At the revPBE level, ScInGa₂O₆ (R3) (R3 atomic arrangement with 38% mixed pairs) (remark: doubtful: it includes the strain energy of another functional's geometry) shows a configurational energy relative to the ordered R3 structure containing 25% unlike pairs of 1.636 meV per atom.